First-principles data

At the PET-MAD-S 1.6 (machine-learned potential) level, HfSi (P63/mmc) (started as wurtzite) shows an energy relative to the Cmmm structure of 286.8 meV/atom.
According to vdW-DF2, RuFe (No. 166) (remark: not the ground state; doubtful: it includes the strain energy of another functional's geometry) has an energy relative to the Cmmm structure of -10.46 meV/atom.
According to DFT-PBE, potassium tetrafluoroargentate(II) (K2AgF4) (No. 12) has an energy relative to the Cmmm structure of -56.09 meV/atom.
At the WC level, MnFe3 (No. 187) (remark: doubtful: it includes the strain energy of another functional's geometry) shows an energy relative to the Cmmm structure of -80.17 meV/atom.
According to MACE-MPA-0 (machine-learned potential), tantalum(V) oxide (Ta2O5) (No. 139) has an energy relative to the Cmmm structure of 124.2 meV/atom.
At the MEAM (force field) level, AgZr2 (Fd-3m) shows an energy relative to the Cmmm structure of -42.26 meV/atom.
At the DFT-PBEsol level, WMn (No. 166) (remark: not the ground state; doubtful: it includes the strain energy of another functional's geometry) shows an energy relative to the Cmmm structure of 256.1 meV/atom.
According to DFT-PBEsol, SbNbO4 (No. 14) has an energy relative to the Cmmm structure of -154.2 meV/atom.
At the MEAM (force field) level, PtCu (No. 221) shows an energy relative to the Cmmm structure of 33.61 meV/atom.
According to LAK, FeNi2 (No. 139) (remark: doubtful: it includes the strain energy of another functional's geometry) has an energy relative to the Cmmm structure of 51.31 meV/atom.
According to DFT (r2SCAN), ordered Mg0.75Zn0.25O (No. 221) (remark: doubtful: it includes the strain energy of another functional's geometry) has an energy relative to the Cmmm structure of -1.48 meV/atom.
At the DFT-PBEsol level, RhCo3 (No. 187) (remark: doubtful: it includes the strain energy of another functional's geometry) shows an energy relative to the Cmmm structure of -9.40 meV/atom.
According to MACE-MPA-0 (machine-learned potential), zirconium monosilicide (ZrSi) (No. 221) has an energy relative to the Cmmm structure of 162.0 meV/atom.
According to PET-OMAD-S (machine-learned potential), ordered Ga0.5Al0.5 (No. 221) has an energy relative to the Cmmm structure of 54.07 meV/atom.
At the MACE-MPA-0 (machine-learned potential) level, CoAg (No. 221) shows an energy relative to the Cmmm structure of 82.68 meV/atom.
At the PET-OMat-S (machine-learned potential) level, V2S5 (Pmmn) shows an energy relative to the Cmmm structure of -125.5 meV/atom.